First-principles data

Q: What does evGW0@r²SCAN give for In2GeF4 (I4/mmm)?
A: The calculated bandgap energy is 1.90 eV.

Q: What does r2SCAN give for C12H12Br4CuN2 (P-1)?
A: The calculated bandgap energy is 0.00 eV.

Q: What does PBEsol give for AlScY6N8 (#10) (remark: doubtful: the gap is so narrow that the bands may be crossed or inverted)?
A: The calculated bandgap energy is 0.09 eV.

Task: estimate the SG4 result for Rb2ScAlF4Cl4 (I4/mmm).
Answer: calculated bandgap energy 4.42 eV

Q: What does revTPSS give for Ga4N2PAs (P3m1)?
A: The calculated bandgap energy is 0.00 eV.

Q: What does LDA give for ZrS2 (P63mc) (-0.5% biaxial strain in the (0001) plane)?
A: The calculated bandgap energy is 0.97 eV.
In the lab, unstrained ZrS2 (P-3m1) shows a band gap of 1.82 eV.

Q: What does r2SCAN give for Ni3Co3Ge2Si4 (#6) (under an applied pressure of 16 GPa)?
A: The calculated bandgap energy is 0.00 eV.

Task: estimate the GW (G0W0@r²SCAN) result for Li7TaO6 (R3) (-0.5% biaxial strain in the (10-10) plane).
Answer: calculated bandgap energy 7.00 eV